Task: estimate the r²SCAN+rVV10 result for the orthorhombic perovskite-type SrSnO$_{3}$ (001)–Ni (001) interface.
Answer: equilibrium interfacial distance d$_{0}$ 1.02 Å

Q: What does r²SCAN+rVV10 give for the TiO2-terminated cubic perovskite-type SrTiO$_{3}$ (001)–Fe (110) interface?
A: The equilibrium interfacial distance d$_{0}$ is 2.01 Å.

Task: estimate the r²SCAN+rVV10 result for the orthorhombic perovskite-type YAlO$_{3}$ (100)–Ni (111) interface.
Answer: equilibrium interfacial distance d$_{0}$ 1.74 Å

Task: estimate the r²SCAN+rVV10 result for Ir(111) on CaTiO3(100) (orthorhombic perovskite structure).
Answer: equilibrium interfacial distance d$_{0}$ 2.05 Å

Q: What does r²SCAN+rVV10 give for the zircon-type ZrSiO$_{4}$ (101)–Mo (110) interface?
A: The equilibrium interfacial distance d$_{0}$ is 2.15 Å.

Q: What does r²SCAN+rVV10 give for Mo(110) on MgWO4(−111) (wolframite structure)?
A: The equilibrium interfacial distance d$_{0}$ is 1.68 Å.

Task: estimate the r²SCAN+rVV10 result for the lithium niobate-type LiTaO$_{3}$ (11−20)–Ta (110) interface.
Answer: equilibrium interfacial distance d$_{0}$ 1.30 Å

Task: estimate the r²SCAN+rVV10 result for the HfO$_{2}$ (110) (polar orthorhombic hafnia type)–Ni (001) interface.
Answer: equilibrium interfacial distance d$_{0}$ 1.99 Å

Q: What does r²SCAN+rVV10 give for Pd(111) on LaInO3(010) (orthorhombic perovskite structure)?
A: The equilibrium interfacial distance d$_{0}$ is 1.86 Å.

Q: What does r²SCAN+rVV10 give for Ti(0001) on YF3(001) (β-YF3 structure)?
A: The equilibrium interfacial distance d$_{0}$ is 1.70 Å.

Q: What does r²SCAN+rVV10 give for the orthorhombic perovskite-type SrHfO$_{3}$ (001)–Al$_{3}$Sc (111) interface?
A: The equilibrium interfacial distance d$_{0}$ is 1.58 Å.

Task: estimate the r²SCAN+rVV10 result for the TiO$_{2}$ (110) (rutile type)–V (110) interface.
Answer: equilibrium interfacial distance d$_{0}$ 1.17 Å